DFT results

Compound & Case & Functional & Remark & Solute segregation energy with respect to the most stable solute site in bulk Ru (negative for attraction) [eV] \\
\hline
O interstitial at the asymmetric 22° (10 -9 -1 7)/(5 -11 6 7) grain boundary in hcp Ru & site ranked 3 of 136 by stability with a machine-learned interatomic potential (1 = most stable), 0.84 solute atoms/nm² & RPBE & not checked against measurements; the solute changed the boundary's structure & -2.21 \\